First-principles data

When Zn(Cu) in CaCu2O4 (Pmna, orthorhombic) (1 out of 8) is calculated with PET-OMat-S (machine-learned potential), the substitution energy is -0.3 eV.

When Ga(Ge) (site 1 of 2) in La8Ge5Bi (I-4, tetragonal) (1 out of 10) is calculated with GGA-PBEsol, the substitution energy is 0.9 eV.

When Ga substituting for Si in Y3FeAl3Si2 (P-62m) (1 in 6) is calculated with MACE-MPA-0 (machine-learned potential), the substitution energy is 0.5 eV.

When Ga(Zn) (site 1 of 2) in MgHgZn2Te4 (I-4, tetragonal) (1 out of 8) is calculated with PET-OMat-S+D3(BJ) (machine-learned potential), the substitution energy is 0.5 eV.

We ran LDA on Sn(As) (site 2 of 2) in In4As3Sb (Pmm2, orthorhombic) (1 out of 12) (remark: doubtful: it includes the strain energy of another functional's geometry) and found that its substitution energy is 1.1 eV.

When Nb(V) in TaV2 Laves phase (Fd-3m, cubic) (1 out of 16) is calculated with r²SCAN, the substitution energy is 0.4 eV.

We ran HSE on Bi(Te) (site 3 of 3) in a sheet of Sb4STe5 (1 out of 10) (remark: doubtful: this method may have relaxed the cell to another structure than the given one) and found that its substitution energy is 1.1 eV.

We ran HSE on In substituting for Au in Au4Ag (C2/m) (1 in 24) (remark: doubtful: it includes the strain energy of another functional's geometry) and found that its substitution energy is -0.5 eV.

We ran GGA-PBEsol on Zr(Y) in YRh2GaSi (P4/nmm, tetragonal) (1 out of 8) (remark: doubtful) and found that its substitution energy is 0.8 eV.

We ran GGA-PBEsol on Sn substituting for Pt (site 1 of 2) in Pt2Al (Pnma) (1 in 16) and found that its substitution energy is 1.1 eV.

We ran PET-OMat-S (machine-learned potential) on Bi(As) in CaIn2As2O7 (R32, rhombohedral) (1 out of 6) and found that its substitution energy is 0.2 eV.

We ran r²SCAN on I(Br) (site 2 of 2) in CaHBr2 (P-1, triclinic) (1 out of 16) and found that its substitution energy is 0.6 eV.

We ran HSE on As(N) (site 1 of 3) in Hf6CN5 (R-3, rhombohedral) (1 out of 20) (remark: doubtful: it includes the strain energy of another functional's geometry) and found that its substitution energy is 4.6 eV.

When Ni(Si) in β-Sr2SiO4 (1 out of 4) is calculated with r²SCAN, the substitution energy is 8.5 eV.

We ran SG4 on Zn(Cu) (5-fold site) in LaCu2SnSb (Cmme, orthorhombic) (1 out of 12) (remark: doubtful: it includes the strain energy of another functional's geometry) and found that its substitution energy is 0.6 eV.

When Ga(Ti) (11-fold site) in Ti (P6/mmm, hexagonal) (1 out of 36) is calculated with GGA-PBEsol, the substitution energy is -0.7 eV.

When Zr(Hf) in HfNi2Si2 (P4/nmm, tetragonal) (1 out of 8) is calculated with r2SCAN+SOC, the substitution energy is -0.3 eV.

When Sb(P) (3-fold site) in Ca3Cu2Zn2P4 (P-3m1, trigonal) (1 out of 12) is calculated with GGA-PBEsol, the substitution energy is 1.0 eV.

We ran MS1 on Pb substituting for Ba (site 2 of 2) in Ba2BiNbO6 (C2/c) (1 in 8) (remark: doubtful: it includes the strain energy of another functional's geometry) and found that its substitution energy is 4.2 eV.

When Ti(W) in Nb3WMo4 (P4/mmm, tetragonal) (1 out of 4) is calculated with GGA-PBEsol (remark: doubtful), the substitution energy is -0.2 eV.

When Sr(Y) in CaYIr4 (F-43m, cubic) (1 out of 4) is calculated with PET-OMat-S (machine-learned potential), the substitution energy is 1.6 eV.

We ran r2SCAN+D4 on Li(Ag) (site 3 of 3) in Ag5Cu2 (I4/mmm, tetragonal) (1 out of 25) (remark: doubtful: it includes the strain energy of another functional's geometry) and found that its substitution energy is -0.4 eV.

We ran GGA-PBEsol on Lu(W) in WAl5 (P6322, hexagonal) (1 out of 8) (remark: doubtful) and found that its substitution energy is 0.8 eV.

When C(N) (next to 1 B) in La2YNi2B2N3 (I4/mmm, tetragonal) (1 out of 15) is calculated with LDA (remark: doubtful: it includes the strain energy of another functional's geometry), the substitution energy is 3.3 eV.

We ran r2SCAN+rVV10 on Cu(Ru) (next to 1 Hf and 7 Sc) in Sc2HfRu3 (P-3m1, trigonal) (1 out of 18) and found that its substitution energy is 0.2 eV.

We ran OFR2 on Zn substituting for Al in BaCaCuAl (R3m) (1 in 7) (remark: doubtful: it includes the strain energy of another functional's geometry) and found that its substitution energy is 0.1 eV.

When Cu(Ru) in W2RuNi (P4/mmm, tetragonal) (1 out of 8) is calculated with MACE-MPA-0 (machine-learned potential), the substitution energy is 0.9 eV.

When Ba(La) (3-fold site) in La5Ru2Zn (Fmmm, orthorhombic) (1 out of 20) is calculated with PET-MAD-S 1.6 (machine-learned potential), the substitution energy is 0.6 eV.

We ran r2SCAN+rVV10 on Mn(V) in VW2 (I4/mmm, tetragonal) (1 out of 9) and found that its substitution energy is 0.8 eV.

When Zn(Hg) (next to 2 Se and 2 Te) in Hg3SeTe2 (Imm2, orthorhombic) (1 out of 15) is calculated with vdW-DF (remark: doubtful: it includes the strain energy of another functional's geometry), the substitution energy is -0.6 eV.

When Sb(Se) in Te2Se (R3m, rhombohedral) (1 out of 16) is calculated with rVV10, the substitution energy is 0.7 eV.

We ran HSE on Pt(Pd) (site 2 of 2) in Pd2NiAg3Sn2 (Pm, monoclinic) (1 out of 8) and found that its substitution energy is 0.2 eV.